Relaxed structures from a DFT study of Ni at the Σ7 (321)[-111] symmetric tilt grain boundary in fcc Rh

They can include metastable forms and reference structures, such as a clean host or a free molecule. Learned potentials proposed many of the starting structures, and made any amorphous part.

A periodic cell (NiRh143, net moment 1.5 μB), relaxed in r2SCAN with the first 24 atoms held:
144
Lattice="8.7772 -4.1051 0 2.1943 8.2103 0 0 0 24.8754" pbc="T T T"
Rh 4.859 -0.434 0.525
Rh 2.664 3.671 0.525
Rh 9.247 3.671 0.525
Rh 2.851 1.184 0.847
Rh 9.433 1.184 0.847
Rh 7.239 5.289 0.847
Rh 9.316 -1.677 1.377
Rh 7.122 2.428 1.377
Rh 4.928 6.534 1.377
Rh 0.515 -0.152 1.903
Rh 7.097 -0.152 1.903
Rh 4.903 3.953 1.903
Rh 3.806 -0.152 22.973
Rh 1.611 3.953 22.973
Rh 8.194 3.953 22.973
Rh 6.025 -1.676 23.498
Rh 3.831 2.429 23.498
Rh 10.413 2.429 23.498
Rh 8.336 -2.921 24.029
Rh 6.142 1.184 24.029
Rh 3.947 5.289 24.029
Rh 1.568 -0.434 24.351
Rh 8.15 -0.434 24.351
Rh 5.956 3.671 24.351
Rh 7.134 -2.773 2.428
Rh 4.939 1.332 2.429
Rh 2.745 5.438 2.429
Rh 4.925 -1.33 2.95
Rh 2.731 2.775 2.949
Rh 9.316 2.775 2.951
Rh 2.727 0.141 3.415
Rh 9.311 0.141 3.412
Rh 7.117 4.248 3.413
Rh 0.545 1.614 3.942
Rh 7.128 1.615 3.94
Rh 4.934 5.721 3.943
Rh 7.129 -1.026 4.446
Rh 4.934 3.08 4.447
Rh 2.74 7.183 4.455
Rh 4.935 0.436 4.974
Rh 2.74 4.54 4.973
Rh 9.323 4.542 4.973
Rh 4.933 -2.207 5.476
Rh 2.739 1.896 5.474
Rh 9.322 1.894 5.474
Rh 2.731 -0.734 5.968
Rh 9.314 -0.739 5.959
Rh 7.118 3.366 5.958
Rh 0.545 0.743 6.497
Rh 7.129 0.742 6.495
Rh 4.933 4.849 6.495
Rh 7.119 -1.892 6.978
Rh 4.924 2.214 6.981
Rh 2.73 6.314 6.988
Rh 4.929 -0.43 7.489
Rh 2.729 3.671 7.487
Rh 9.312 3.669 7.482
Rh 2.729 1.034 8.014
Rh 9.312 1.024 8.012
Rh 7.117 5.134 8.004
Rh 9.313 -1.606 8.515
Rh 7.119 2.492 8.512
Rh 4.923 6.596 8.52
Rh 0.549 -0.142 9.045
Rh 7.13 -0.139 9.048
Rh 4.931 3.968 9.045
Rh 7.129 -2.773 9.497
Rh 4.929 1.344 9.51
Rh 2.737 5.433 9.516
Rh 4.911 -1.333 10.031
Rh 2.725 2.791 10.04
Rh 9.315 2.77 10.022
Rh 2.761 0.15 10.546
Rh 7.153 4.26 10.54
Rh 9.361 0.156 10.57
Rh 0.542 1.675 11.057
Rh 7.123 1.692 11.075
Rh 4.917 5.764 11.075
Rh 7.007 -1.186 11.604
Rh 4.786 2.941 11.62
Rh 2.615 6.992 11.617
Rh 5.005 0.44 11.918
Ni 2.825 4.547 11.892
Rh 9.397 4.536 11.912
Rh 1.723 0.439 12.949
Rh 8.307 0.435 12.96
Rh 6.134 4.537 12.954
Rh 1.581 2.964 13.224
Rh 3.729 -1.194 13.273
Rh 8.131 2.916 13.29
Rh 6.049 -2.433 13.818
Rh 3.848 1.662 13.824
Rh 1.678 5.754 13.776
Rh 6.073 0.148 14.332
Rh 10.458 4.249 14.323
Rh 3.869 4.255 14.274
Rh 8.244 -1.338 14.84
Rh 3.837 6.875 14.843
Rh 6.034 2.771 14.854
Rh 1.657 1.332 15.361
Rh 8.246 1.324 15.378
Rh 6.044 5.431 15.375
Rh 3.855 -0.145 15.838
Rh 1.671 3.961 15.819
Rh 8.243 3.959 15.843
Rh 6.045 -1.615 16.364
Rh 3.846 2.493 16.361
Rh 10.427 2.485 16.354
Rh 8.233 -3.083 16.865
Rh 6.037 1.023 16.87
Rh 3.843 5.126 16.86
Rh 1.646 -0.437 17.387
Rh 8.232 -0.44 17.391
Rh 6.033 3.668 17.395
Rh 1.645 2.208 17.893
Rh 8.229 2.206 17.897
Rh 6.035 6.312 17.895
Rh 3.848 0.74 18.377
Rh 1.655 4.84 18.373
Rh 8.238 4.843 18.381
Rh 6.033 -0.743 18.918
Rh 3.837 3.363 18.916
Rh 10.421 3.36 18.912
Rh 8.235 -2.214 19.401
Rh 6.04 1.892 19.403
Rh 3.846 5.998 19.397
Rh 1.651 0.432 19.9
Rh 8.235 0.431 19.903
Rh 6.039 4.538 19.904
Rh 3.844 -1.026 20.427
Rh 1.65 3.078 20.428
Rh 8.233 3.077 20.429
Rh 6.035 -2.494 20.936
Rh 3.84 1.612 20.934
Rh 1.647 5.716 20.932
Rh 6.024 0.139 21.463
Rh 3.829 4.245 21.462
Rh 10.412 4.243 21.461
Rh 8.22 -1.332 21.925
Rh 6.025 2.774 21.926
Rh 3.832 6.879 21.923
Rh 1.65 1.33 22.445
Rh 8.233 1.33 22.445
Rh 6.038 5.436 22.446

A periodic cell (NiRh143, net moment 1.2 μB), relaxed in r2SCAN with the first 24 atoms held:
144
Lattice="8.7772 -4.1051 0 2.1943 8.2103 0 0 0 24.8754" pbc="T T T"
Rh 4.859 -0.434 0.525
Rh 2.664 3.671 0.525
Rh 9.247 3.671 0.525
Rh 2.851 1.184 0.847
Rh 9.433 1.184 0.847
Rh 7.239 5.289 0.847
Rh 9.316 -1.677 1.377
Rh 7.122 2.428 1.377
Rh 4.928 6.534 1.377
Rh 0.515 -0.152 1.903
Rh 7.097 -0.152 1.903
Rh 4.903 3.953 1.903
Rh 3.806 -0.152 22.973
Rh 1.611 3.953 22.973
Rh 8.194 3.953 22.973
Rh 6.025 -1.676 23.498
Rh 3.831 2.429 23.498
Rh 10.413 2.429 23.498
Rh 8.336 -2.921 24.029
Rh 6.142 1.184 24.029
Rh 3.947 5.289 24.029
Rh 1.568 -0.434 24.351
Rh 8.15 -0.434 24.351
Rh 5.956 3.671 24.351
Rh 7.137 -2.775 2.427
Rh 4.943 1.332 2.427
Rh 2.748 5.435 2.429
Rh 4.93 -1.332 2.949
Rh 2.737 2.773 2.949
Rh 9.319 2.772 2.949
Rh 2.733 0.139 3.411
Rh 9.317 0.136 3.414
Rh 7.121 4.243 3.409
Rh 0.552 1.611 3.938
Rh 7.134 1.611 3.938
Rh 4.941 5.716 3.94
Rh 7.136 -1.03 4.444
Rh 4.942 3.075 4.447
Rh 2.748 7.18 4.445
Rh 4.944 0.43 4.97
Rh 2.751 4.537 4.975
Rh 9.333 4.535 4.969
Rh 4.944 -2.216 5.47
Rh 2.75 1.889 5.473
Rh 9.333 1.886 5.471
Rh 2.741 -0.745 5.956
Rh 9.326 -0.748 5.957
Rh 7.13 3.357 5.952
Rh 0.558 0.733 6.494
Rh 7.143 0.733 6.494
Rh 4.952 4.839 6.497
Rh 7.135 -1.903 6.974
Rh 4.94 2.203 6.978
Rh 2.745 6.305 6.979
Rh 4.938 -0.443 7.479
Rh 2.747 3.659 7.484
Rh 9.33 3.659 7.473
Rh 2.744 1.021 8.007
Rh 9.332 1.012 8.009
Rh 7.134 5.119 8.006
Rh 9.326 -1.627 8.519
Rh 7.141 2.485 8.508
Rh 4.947 6.591 8.509
Rh 7.155 -0.151 9.031
Rh 0.566 -0.146 9.036
Rh 4.955 3.951 9.044
Rh 7.152 -2.791 9.483
Rh 4.951 1.321 9.499
Rh 2.76 5.42 9.495
Rh 4.948 -1.341 10.023
Rh 2.727 2.753 10.037
Rh 9.334 2.761 10.021
Rh 2.777 0.153 10.549
Rh 9.363 0.112 10.574
Rh 7.191 4.256 10.559
Ni 0.594 1.649 11.003
Rh 7.149 1.672 11.053
Rh 4.957 5.777 11.052
Rh 7.081 -1.185 11.563
Rh 4.832 2.902 11.605
Rh 2.656 7.024 11.575
Rh 5.047 0.416 11.92
Rh 2.84 4.545 11.915
Rh 9.483 4.557 11.9
Rh 1.68 0.461 12.929
Rh 8.289 0.461 12.97
Rh 6.104 4.547 12.959
Rh 1.51 2.935 13.25
Rh 3.708 -1.172 13.274
Rh 8.129 2.959 13.272
Rh 6.045 -2.421 13.784
Rh 3.828 1.671 13.8
Rh 1.648 5.793 13.805
Rh 6.053 0.159 14.342
Rh 3.863 4.26 14.332
Rh 10.438 4.267 14.344
Rh 8.21 -1.32 14.855
Rh 6.018 2.779 14.852
Rh 3.821 6.892 14.852
Rh 1.641 1.342 15.363
Rh 8.225 1.346 15.378
Rh 6.031 5.447 15.372
Rh 3.836 -0.133 15.841
Rh 1.646 3.971 15.83
Rh 8.225 3.974 15.842
Rh 6.023 -1.607 16.365
Rh 3.829 2.497 16.363
Rh 10.412 2.5 16.368
Rh 8.216 -3.07 16.874
Rh 6.022 1.034 16.874
Rh 3.828 5.14 16.866
Rh 1.632 -0.426 17.395
Rh 8.216 -0.427 17.395
Rh 6.02 3.678 17.395
Rh 1.634 2.217 17.896
Rh 8.216 2.218 17.901
Rh 6.022 6.322 17.898
Rh 3.837 0.747 18.384
Rh 1.644 4.85 18.378
Rh 8.225 4.851 18.384
Rh 6.021 -0.736 18.918
Rh 3.827 3.37 18.917
Rh 10.41 3.37 18.92
Rh 8.225 -2.205 19.404
Rh 6.031 1.9 19.405
Rh 3.836 6.005 19.402
Rh 1.643 0.439 19.905
Rh 8.226 0.439 19.904
Rh 6.031 4.544 19.905
Rh 3.837 -1.022 20.431
Rh 1.642 3.083 20.429
Rh 8.225 3.083 20.433
Rh 6.028 -2.489 20.937
Rh 3.834 1.617 20.936
Rh 1.64 5.721 20.935
Rh 6.019 0.143 21.463
Rh 3.824 4.249 21.462
Rh 10.407 4.248 21.464
Rh 8.216 -1.328 21.927
Rh 6.021 2.776 21.928
Rh 3.827 6.881 21.927
Rh 1.647 1.333 22.447
Rh 8.23 1.332 22.448
Rh 6.035 5.438 22.448

A periodic cell (NiRh143, net moment 1.5 μB), relaxed in r2SCAN with the first 24 atoms held:
144
Lattice="8.7772 -4.1051 0 2.1943 8.2103 0 0 0 24.8754" pbc="T T T"
Rh 4.859 -0.434 0.525
Rh 2.664 3.671 0.525
Rh 9.247 3.671 0.525
Rh 2.851 1.184 0.847
Rh 9.433 1.184 0.847
Rh 7.239 5.289 0.847
Rh 9.316 -1.677 1.377
Rh 7.122 2.428 1.377
Rh 4.928 6.534 1.377
Rh 0.515 -0.152 1.903
Rh 7.097 -0.152 1.903
Rh 4.903 3.953 1.903
Rh 3.806 -0.152 22.973
Rh 1.611 3.953 22.973
Rh 8.194 3.953 22.973
Rh 6.025 -1.676 23.498
Rh 3.831 2.429 23.498
Rh 10.413 2.429 23.498
Rh 8.336 -2.921 24.029
Rh 6.142 1.184 24.029
Rh 3.947 5.289 24.029
Rh 1.568 -0.434 24.351
Rh 8.15 -0.434 24.351
Rh 5.956 3.671 24.351
Rh 7.135 -2.771 2.425
Rh 4.941 1.335 2.425
Rh 2.747 5.438 2.43
Rh 4.928 -1.328 2.947
Rh 2.733 2.776 2.946
Rh 9.314 2.777 2.947
Rh 2.73 0.144 3.409
Rh 9.311 0.143 3.407
Rh 7.119 4.25 3.411
Rh 0.548 1.618 3.939
Rh 7.129 1.617 3.938
Rh 4.939 5.728 3.942
Rh 7.131 -1.023 4.443
Rh 4.938 3.085 4.445
Rh 2.744 7.19 4.442
Rh 4.937 0.441 4.969
Rh 2.745 4.546 4.962
Rh 9.327 4.543 4.967
Rh 4.942 -2.205 5.473
Rh 2.743 1.901 5.471
Rh 9.327 1.897 5.469
Rh 2.734 -0.732 5.961
Rh 9.319 -0.736 5.951
Rh 7.123 3.369 5.955
Rh 0.552 0.748 6.491
Rh 7.133 0.744 6.491
Rh 4.94 4.853 6.494
Rh 7.126 -1.891 6.978
Rh 4.927 2.218 6.975
Rh 2.737 6.32 6.972
Rh 4.927 -0.428 7.478
Rh 2.734 3.677 7.476
Rh 9.32 3.674 7.476
Rh 9.319 1.029 7.997
Rh 2.737 1.052 8.013
Rh 7.122 5.136 8.004
Rh 9.331 -1.603 8.51
Rh 7.125 2.496 8.508
Rh 4.931 6.605 8.508
Rh 0.562 -0.135 9.039
Rh 7.134 -0.134 9.037
Rh 4.928 3.961 9.036
Rh 7.144 -2.767 9.495
Rh 4.931 1.345 9.496
Rh 2.745 5.424 9.486
Rh 4.926 -1.325 10.015
Ni 2.733 2.777 9.981
Rh 9.319 2.776 10.013
Rh 9.367 0.147 10.528
Rh 2.773 0.179 10.539
Rh 7.167 4.261 10.54
Rh 0.587 1.693 11.049
Rh 7.137 1.684 11.062
Rh 4.938 5.796 11.059
Rh 7.015 -1.187 11.594
Rh 4.776 2.924 11.571
Rh 2.622 6.999 11.601
Rh 5.018 0.439 11.911
Rh 2.806 4.497 11.876
Rh 9.428 4.541 11.909
Rh 6.108 4.518 12.945
Rh 1.722 0.421 12.953
Rh 8.312 0.426 12.953
Rh 3.734 -1.2 13.272
Rh 1.538 2.911 13.285
Rh 8.131 2.921 13.277
Rh 6.046 -2.445 13.811
Rh 3.846 1.661 13.814
Rh 1.663 5.759 13.805
Rh 6.067 0.141 14.329
Rh 3.87 4.244 14.323
Rh 10.455 4.242 14.333
Rh 8.224 -1.342 14.858
Rh 6.032 2.762 14.855
Rh 3.839 6.866 14.855
Rh 1.655 1.319 15.379
Rh 8.24 1.321 15.375
Rh 6.043 5.421 15.373
Rh 3.852 -0.153 15.841
Rh 1.658 3.953 15.845
Rh 8.241 3.954 15.843
Rh 6.035 -1.623 16.367
Rh 3.843 2.482 16.367
Rh 10.426 2.481 16.367
Rh 8.227 -3.089 16.873
Rh 6.034 1.017 16.871
Rh 3.839 5.121 16.873
Rh 1.643 -0.444 17.398
Rh 8.225 -0.443 17.398
Rh 6.031 3.662 17.398
Rh 1.643 2.202 17.901
Rh 8.226 2.202 17.899
Rh 6.031 6.307 17.898
Rh 3.846 0.733 18.383
Rh 1.651 4.838 18.384
Rh 8.233 4.838 18.384
Rh 6.029 -0.747 18.921
Rh 3.835 3.358 18.921
Rh 10.418 3.358 18.921
Rh 8.232 -2.217 19.405
Rh 6.038 1.888 19.404
Rh 3.843 5.993 19.405
Rh 1.649 0.429 19.907
Rh 8.232 0.429 19.907
Rh 6.037 4.534 19.906
Rh 3.842 -1.03 20.431
Rh 1.648 3.075 20.432
Rh 8.23 3.075 20.431
Rh 6.033 -2.496 20.937
Rh 3.839 1.609 20.937
Rh 1.644 5.714 20.938
Rh 6.022 0.138 21.464
Rh 3.828 4.243 21.465
Rh 10.411 4.243 21.464
Rh 8.219 -1.333 21.927
Rh 6.025 2.772 21.927
Rh 3.83 6.877 21.927
Rh 1.649 1.33 22.448
Rh 8.232 1.33 22.448
Rh 6.037 5.435 22.448

A periodic cell (NiRh143, net moment 1.4 μB), relaxed in r2SCAN with the first 24 atoms held:
144
Lattice="8.7772 -4.1051 0 2.1943 8.2103 0 0 0 24.8754" pbc="T T T"
Rh 4.859 -0.434 0.525
Rh 2.664 3.671 0.525
Rh 9.247 3.671 0.525
Rh 2.851 1.184 0.847
Rh 9.433 1.184 0.847
Rh 7.239 5.289 0.847
Rh 9.316 -1.677 1.377
Rh 7.122 2.428 1.377
Rh 4.928 6.534 1.377
Rh 0.515 -0.152 1.903
Rh 7.097 -0.152 1.903
Rh 4.903 3.953 1.903
Rh 3.806 -0.152 22.973
Rh 1.611 3.953 22.973
Rh 8.194 3.953 22.973
Rh 6.025 -1.676 23.498
Rh 3.831 2.429 23.498
Rh 10.413 2.429 23.498
Rh 8.336 -2.921 24.029
Rh 6.142 1.184 24.029
Rh 3.947 5.289 24.029
Rh 1.568 -0.434 24.351
Rh 8.15 -0.434 24.351
Rh 5.956 3.671 24.351
Rh 7.137 -2.771 2.426
Rh 4.942 1.334 2.426
Rh 2.748 5.439 2.426
Rh 4.929 -1.328 2.949
Rh 2.735 2.777 2.948
Rh 9.317 2.777 2.948
Rh 2.733 0.145 3.411
Rh 9.315 0.143 3.409
Rh 7.12 4.25 3.41
Rh 0.549 1.617 3.94
Rh 7.132 1.618 3.939
Rh 4.938 5.723 3.94
Rh 7.134 -1.022 4.446
Rh 4.94 3.084 4.446
Rh 2.746 7.189 4.442
Rh 4.941 0.442 4.97
Rh 2.748 4.546 4.968
Rh 9.329 4.545 4.969
Rh 4.941 -2.205 5.472
Rh 2.748 1.904 5.474
Rh 9.33 1.899 5.47
Rh 2.738 -0.733 5.957
Rh 9.321 -0.735 5.952
Rh 7.127 3.37 5.954
Rh 0.555 0.748 6.491
Rh 7.138 0.746 6.491
Rh 4.944 4.853 6.495
Rh 7.128 -1.889 6.976
Rh 4.94 2.221 6.981
Rh 2.74 6.324 6.972
Rh 4.934 -0.427 7.479
Rh 2.742 3.68 7.478
Rh 9.324 3.675 7.478
Rh 2.742 1.038 8.003
Rh 9.324 1.037 8.003
Rh 7.131 5.135 8.006
Rh 9.326 -1.603 8.505
Rh 7.132 2.499 8.511
Rh 4.936 6.604 8.51
Rh 0.563 -0.136 9.035
Rh 7.143 -0.135 9.039
Rh 4.953 3.98 9.052
Rh 7.144 -2.772 9.499
Rh 4.946 1.346 9.5
Rh 2.744 5.452 9.499
Rh 4.933 -1.327 10.016
Rh 2.737 2.795 10.023
Rh 9.33 2.772 10.022
Rh 2.774 0.164 10.537
Rh 9.361 0.164 10.543
Rh 7.178 4.27 10.561
Rh 0.567 1.687 11.049
Rh 7.133 1.685 11.063
Rh 4.923 5.815 11.073
Ni 2.655 7.057 11.502
Rh 7.011 -1.218 11.611
Rh 4.802 2.918 11.614
Rh 5.021 0.428 11.913
Rh 9.48 4.495 11.917
Rh 2.813 4.6 11.914
Rh 1.693 0.377 12.928
Rh 8.304 0.423 12.953
Rh 6.105 4.538 12.955
Rh 1.536 2.896 13.249
Rh 3.734 -1.187 13.292
Rh 8.111 2.915 13.272
Rh 6.049 -2.458 13.802
Rh 3.83 1.647 13.812
Rh 1.648 5.779 13.809
Rh 6.061 0.134 14.329
Rh 3.863 4.244 14.323
Rh 10.451 4.238 14.348
Rh 8.227 -1.345 14.846
Rh 6.016 2.759 14.849
Rh 3.83 6.864 14.858
Rh 1.648 1.313 15.366
Rh 8.23 1.322 15.374
Rh 6.038 5.422 15.379
Rh 3.846 -0.152 15.846
Rh 8.23 3.95 15.845
Rh 1.651 3.956 15.83
Rh 6.033 -1.627 16.361
Rh 3.831 2.48 16.363
Rh 10.419 2.481 16.372
Rh 8.221 -3.087 16.873
Rh 6.027 1.017 16.87
Rh 3.833 5.118 16.873
Rh 1.637 -0.442 17.397
Rh 8.222 -0.442 17.393
Rh 6.024 3.66 17.396
Rh 1.637 2.206 17.891
Rh 8.22 2.201 17.901
Rh 6.027 6.306 17.9
Rh 3.841 0.733 18.383
Rh 1.647 4.838 18.384
Rh 8.23 4.838 18.384
Rh 6.026 -0.748 18.916
Rh 3.831 3.357 18.92
Rh 10.414 3.359 18.922
Rh 8.229 -2.216 19.404
Rh 6.034 1.887 19.404
Rh 3.841 5.994 19.404
Rh 1.646 0.43 19.906
Rh 8.228 0.428 19.905
Rh 6.034 4.533 19.906
Rh 3.84 -1.03 20.43
Rh 1.644 3.073 20.429
Rh 8.227 3.075 20.432
Rh 6.031 -2.496 20.936
Rh 3.836 1.609 20.937
Rh 1.642 5.713 20.936
Rh 6.02 0.137 21.463
Rh 3.826 4.242 21.464
Rh 10.409 4.243 21.464
Rh 8.217 -1.333 21.928
Rh 6.023 2.771 21.927
Rh 3.829 6.877 21.927
Rh 1.648 1.33 22.448
Rh 8.231 1.329 22.447
Rh 6.037 5.435 22.447

A periodic cell (NiRh143, net moment 1.9 μB), relaxed in r2SCAN with the first 24 atoms held:
144
Lattice="8.7772 -4.1051 0 2.1943 8.2103 0 0 0 24.8754" pbc="T T T"
Rh 4.859 -0.434 0.525
Rh 2.664 3.671 0.525
Rh 9.247 3.671 0.525
Rh 2.851 1.184 0.847
Rh 9.433 1.184 0.847
Rh 7.239 5.289 0.847
Rh 9.316 -1.677 1.377
Rh 7.122 2.428 1.377
Rh 4.928 6.534 1.377
Rh 0.515 -0.152 1.903
Rh 7.097 -0.152 1.903
Rh 4.903 3.953 1.903
Rh 3.806 -0.152 22.973
Rh 1.611 3.953 22.973
Rh 8.194 3.953 22.973
Rh 6.025 -1.676 23.498
Rh 3.831 2.429 23.498
Rh 10.413 2.429 23.498
Rh 8.336 -2.921 24.029
Rh 6.142 1.184 24.029
Rh 3.947 5.289 24.029
Rh 1.568 -0.434 24.351
Rh 8.15 -0.434 24.351
Rh 5.956 3.671 24.351
Rh 7.135 -2.773 2.425
Rh 4.942 1.333 2.427
Rh 2.747 5.439 2.426
Rh 4.927 -1.33 2.949
Rh 2.733 2.775 2.948
Rh 9.316 2.774 2.947
Rh 2.73 0.144 3.415
Rh 9.314 0.142 3.411
Rh 7.118 4.246 3.41
Rh 0.548 1.614 3.936
Rh 7.129 1.614 3.938
Rh 4.936 5.721 3.94
Rh 7.133 -1.028 4.442
Rh 4.936 3.081 4.445
Rh 2.743 7.182 4.45
Rh 4.944 0.436 4.972
Rh 2.743 4.541 4.972
Rh 9.329 4.538 4.969
Rh 4.939 -2.212 5.471
Rh 2.744 1.896 5.473
Rh 9.328 1.892 5.47
Rh 2.736 -0.74 5.957
Rh 9.319 -0.74 5.951
Rh 7.124 3.363 5.954
Rh 0.553 0.739 6.492
Rh 7.133 0.737 6.493
Rh 4.938 4.848 6.496
Rh 7.128 -1.896 6.973
Rh 4.93 2.213 6.976
Rh 2.736 6.309 6.994
Rh 4.927 -0.437 7.479
Rh 2.737 3.681 7.487
Rh 9.323 3.666 7.475
Rh 2.738 1.026 7.998
Rh 9.326 1.024 8.009
Rh 7.126 5.131 8.002
Rh 9.326 -1.612 8.504
Rh 7.127 2.493 8.505
Rh 4.92 6.589 8.514
Rh 0.558 -0.157 9.033
Rh 7.142 -0.14 9.035
Rh 4.933 3.978 9.037
Rh 7.142 -2.773 9.493
Rh 4.945 1.335 9.491
Ni 2.745 5.432 9.468
Rh 4.931 -1.334 10.014
Rh 2.735 2.793 10.005
Rh 9.332 2.767 10.002
Rh 2.777 0.161 10.537
Rh 9.376 0.165 10.526
Rh 7.173 4.258 10.538
Rh 0.562 1.689 11.06
Rh 7.145 1.682 11.057
Rh 4.938 5.79 11.055
Rh 2.663 7.022 11.537
Rh 7.022 -1.194 11.596
Rh 4.819 2.916 11.591
Rh 5.022 0.431 11.909
Rh 9.424 4.526 11.908
Rh 2.829 4.559 11.86
Rh 1.715 0.434 12.956
Rh 8.312 0.432 12.951
Rh 6.114 4.537 12.951
Rh 3.73 -1.183 13.279
Rh 1.556 2.939 13.278
Rh 8.122 2.919 13.276
Rh 6.045 -2.437 13.807
Rh 3.845 1.665 13.809
Rh 1.662 5.775 13.792
Rh 6.068 0.147 14.329
Rh 3.864 4.257 14.311
Rh 10.452 4.252 14.335
Rh 8.229 -1.336 14.851
Rh 6.027 2.772 14.852
Rh 3.833 6.877 14.855
Rh 1.652 1.327 15.377
Rh 8.236 1.327 15.375
Rh 6.041 5.431 15.374
Rh 3.851 -0.145 15.839
Rh 1.656 3.963 15.839
Rh 8.237 3.961 15.842
Rh 6.036 -1.616 16.365
Rh 3.84 2.49 16.364
Rh 10.422 2.488 16.363
Rh 8.225 -3.082 16.872
Rh 6.032 1.024 16.869
Rh 3.837 5.126 16.868
Rh 1.642 -0.438 17.396
Rh 8.224 -0.437 17.395
Rh 6.029 3.668 17.396
Rh 1.641 2.21 17.898
Rh 8.224 2.208 17.898
Rh 6.03 6.312 17.898
Rh 3.845 0.738 18.381
Rh 1.65 4.843 18.381
Rh 8.233 4.843 18.383
Rh 6.028 -0.743 18.919
Rh 3.834 3.363 18.919
Rh 10.416 3.362 18.919
Rh 8.231 -2.212 19.404
Rh 6.037 1.892 19.403
Rh 3.842 5.998 19.403
Rh 1.648 0.433 19.905
Rh 8.231 0.433 19.905
Rh 6.036 4.538 19.905
Rh 3.841 -1.026 20.43
Rh 1.647 3.078 20.431
Rh 8.23 3.078 20.431
Rh 6.032 -2.493 20.936
Rh 3.838 1.612 20.936
Rh 1.644 5.717 20.936
Rh 6.022 0.14 21.463
Rh 3.827 4.245 21.464
Rh 10.41 4.245 21.463
Rh 8.219 -1.331 21.927
Rh 6.024 2.774 21.927
Rh 3.83 6.879 21.927
Rh 1.649 1.331 22.447
Rh 8.232 1.331 22.447
Rh 6.037 5.436 22.447

A periodic cell (NiRh143, net moment 2.2 μB), relaxed in r2SCAN with the first 24 atoms held:
144
Lattice="8.7772 -4.1051 0 2.1943 8.2103 0 0 0 24.8754" pbc="T T T"
Rh 4.859 -0.434 0.525
Rh 2.664 3.671 0.525
Rh 9.247 3.671 0.525
Rh 2.851 1.184 0.847
Rh 9.433 1.184 0.847
Rh 7.239 5.289 0.847
Rh 9.316 -1.677 1.377
Rh 7.122 2.428 1.377
Rh 4.928 6.534 1.377
Rh 0.515 -0.152 1.903
Rh 7.097 -0.152 1.903
Rh 4.903 3.953 1.903
Rh 3.806 -0.152 22.973
Rh 1.611 3.953 22.973
Rh 8.194 3.953 22.973
Rh 6.025 -1.676 23.498
Rh 3.831 2.429 23.498
Rh 10.413 2.429 23.498
Rh 8.336 -2.921 24.029
Rh 6.142 1.184 24.029
Rh 3.947 5.289 24.029
Rh 1.568 -0.434 24.351
Rh 8.15 -0.434 24.351
Rh 5.956 3.671 24.351
Rh 7.135 -2.772 2.423
Rh 4.94 1.331 2.426
Rh 2.747 5.438 2.425
Rh 4.929 -1.33 2.949
Rh 2.733 2.773 2.947
Rh 9.316 2.778 2.95
Rh 2.73 0.14 3.409
Rh 9.313 0.142 3.41
Rh 7.119 4.245 3.407
Rh 0.547 1.615 3.938
Rh 7.132 1.612 3.937
Rh 4.937 5.717 3.936
Rh 7.131 -1.027 4.444
Rh 4.939 3.075 4.445
Rh 2.747 7.182 4.445
Rh 4.94 0.43 4.97
Rh 2.745 4.538 4.968
Rh 9.328 4.539 4.969
Rh 4.939 -2.211 5.469
Rh 2.745 1.891 5.47
Rh 9.326 1.891 5.47
Rh 2.734 -0.746 5.956
Rh 9.315 -0.741 5.955
Rh 7.126 3.361 5.953
Rh 0.55 0.741 6.49
Rh 7.131 0.731 6.503
Rh 4.943 4.843 6.49
Rh 7.125 -1.887 6.978
Rh 4.935 2.204 6.974
Rh 2.733 6.313 6.975
Rh 4.941 -0.44 7.485
Rh 2.736 3.667 7.475
Rh 9.319 3.668 7.473
Rh 2.738 1.025 8
Rh 9.304 1.017 8.001
Rh 7.129 5.128 8
Rh 9.309 -1.605 8.503
Rh 7.129 2.473 8.505
Rh 4.936 6.595 8.505
Rh 0.558 -0.141 9.028
Ni 7.138 -0.148 9.015
Rh 4.947 3.959 9.032
Rh 7.139 -2.759 9.483
Rh 4.964 1.318 9.491
Rh 2.746 5.432 9.488
Rh 4.947 -1.33 10.01
Rh 2.737 2.771 10.009
Rh 9.318 2.772 10.01
Rh 2.778 0.152 10.533
Rh 9.343 0.151 10.527
Rh 7.164 4.251 10.538
Rh 7.148 1.644 11.035
Rh 0.556 1.678 11.053
Rh 4.948 5.78 11.056
Rh 7.031 -1.167 11.558
Rh 4.83 2.918 11.589
Rh 2.63 7.026 11.588
Rh 5.016 0.432 11.911
Rh 2.817 4.537 11.905
Rh 9.402 4.546 11.904
Rh 1.726 0.433 12.956
Rh 8.311 0.429 12.956
Rh 6.117 4.538 12.957
Rh 3.729 -1.186 13.278
Rh 1.538 2.917 13.278
Rh 8.114 2.916 13.265
Rh 6.05 -2.42 13.803
Rh 3.851 1.676 13.811
Rh 1.656 5.781 13.811
Rh 6.068 0.155 14.334
Rh 3.873 4.259 14.327
Rh 10.454 4.258 14.327
Rh 8.226 -1.331 14.86
Rh 6.031 2.775 14.857
Rh 3.836 6.88 14.859
Rh 1.655 1.329 15.379
Rh 8.238 1.332 15.377
Rh 6.045 5.437 15.378
Rh 3.851 -0.141 15.842
Rh 1.658 3.965 15.841
Rh 8.241 3.966 15.834
Rh 6.036 -1.612 16.369
Rh 3.841 2.493 16.368
Rh 10.423 2.493 16.367
Rh 8.226 -3.08 16.873
Rh 6.032 1.027 16.874
Rh 3.839 5.131 16.873
Rh 1.642 -0.435 17.399
Rh 8.225 -0.433 17.398
Rh 6.032 3.671 17.398
Rh 1.642 2.211 17.9
Rh 8.225 2.212 17.899
Rh 6.031 6.316 17.901
Rh 3.845 0.741 18.385
Rh 1.651 4.846 18.384
Rh 8.234 4.846 18.383
Rh 6.029 -0.74 18.922
Rh 3.835 3.365 18.921
Rh 10.417 3.365 18.921
Rh 8.232 -2.21 19.405
Rh 6.037 1.895 19.405
Rh 3.843 6 19.406
Rh 1.649 0.435 19.907
Rh 8.232 0.435 19.907
Rh 6.037 4.54 19.907
Rh 3.842 -1.025 20.432
Rh 1.648 3.08 20.432
Rh 8.23 3.08 20.431
Rh 6.033 -2.492 20.937
Rh 3.839 1.614 20.938
Rh 1.644 5.718 20.937
Rh 6.022 0.141 21.465
Rh 3.828 4.246 21.465
Rh 10.411 4.246 21.465
Rh 8.219 -1.33 21.927
Rh 6.025 2.775 21.928
Rh 3.83 6.88 21.928
Rh 1.649 1.332 22.448
Rh 8.232 1.332 22.448
Rh 6.037 5.437 22.449
